Task: estimate the PBE result for a sheet of zirconium disulphide (+2% biaxial strain in its plane).
Answer: lowest zone-centre optic mode frequency (negative when imaginary) 137.8 cm-1

Task: estimate the PET-OMat-S (machine-learned potential) result for rhombohedral LaYCr2O6 (space group R3, no. 146) (at 7.5 GPa).
Answer: volume per atom 11.4 A^3/atom

Q: What does r2SCAN give for Co4GeSi3 (space group R3)?
A: The volume per atom is 11.0 A^3/atom.

Task: estimate the PBE result for tetragonal ordered Ba0.5Ca0.5SnO3 (space group P4/mmm, no. 123).
Answer: volume per atom 14.1 A^3/atom

Q: What does LDA give for monoclinic Mg2CdCaS4 (space group Cm, no. 8)?
A: The volume per atom is 24.4 A^3/atom.

Q: What does GFN1-xTB (tight binding) give for orthorhombic Mo3ReS8 (space group Pmm2, no. 25) (+0.8% biaxial strain in the (010) plane) (remark: doubtful: it relaxed to a cell whose proportions differ from the given one's by over 8%)?
A: The electronic DOS in a window of about ±0.4 eV centered on the Fermi energy is 0.278 states/eV per atom, the strain-induced change in total energy is 1.236 meV/atom and the mean in-plane stress σ_∥ (positive = tensile) is 1.405 GPa.

Task: estimate the WC result for tetragonal V6PtPd (space group P4/mmm, no. 123).
Answer: electronic DOS in a window of about ±0.2 eV centered on the Fermi energy 1.279 states/eV per atom

Task: estimate the HSE06@PBE result for trigonal PbCdS2 (space group P3m1, no. 156).
Answer: calculated direct band gap 2.546 eV

Task: estimate the optB86b-vdW result for triclinic selenium monosulfide (space group P1, no. 1) (P1 order with 67% unlike pairs) (remark: doubtful: it includes the strain energy of another functional's geometry).
Answer: relative energy vs. the C2 ordering with 100% heteroatomic pairs -10.73 meV/atom

Task: estimate the PBE result for orthorhombic Ru11Ni (space group Pmm2, no. 25).
Answer: electronic DOS in a window of about ±0.4 eV centered on the Fermi energy 0.955 states/eV per atom

Q: What does PET-OMAD-S (machine-learned potential) give for orthorhombic SrHfCu8Ge2 (space group Cmmm, no. 65) (-2.4% biaxial strain in the (010) plane)?
A: The strain-induced change in total energy is 11.38 meV/atom and the mean in-plane stress σ_∥ (positive = tensile) is -5.508 GPa.

Q: What does rigid-ion Morse (force field) give for rhombohedral manganous oxide (space group R-3m, no. 166) (-3% biaxial strain in the (0001) plane, other dimensions held) (remark: doubtful)?
A: The strain-induced change in total energy is 20.53 meV/atom and the mean in-plane stress σ_∥ (positive = tensile) is -10.74 GPa.

Task: estimate the PBEsol result for cubic LiPdCd2 (space group Fm-3m, no. 225) (at 5 GPa).
Answer: electronic DOS in a window of about ±0.2 eV centered on the Fermi energy 0.309 states/eV per atom, avg. Fermi velocity v_F 11.16 10⁵ m/s, modulus of rigidity (Hill average) 30.10 GPa, isotropic Young's modulus in the Voigt–Reuss–Hill (VRH) scheme 82.93 GPa, single-crystal elastic constant C11 123.3 GPa and single-crystal elastic constant C12 107.5 GPa

Task: estimate the PBE result for a sheet of vanadium(III) oxide bromide.
Answer: magnetic moment 0.67 Bohr magnetons per atom

Q: What does PET-OMAD-S (machine-learned potential) give for In4P3As (space group I-42m)?
A: The incompressibility is 62 GPa.

Task: estimate the vdW-DF-cx result for monoclinic ordered Hf0.25Zr0.75Si (space group Pm, no. 6).
Answer: electronic DOS in a window of about ±0.2 eV centered on the Fermi energy 0.254 states/eV per atom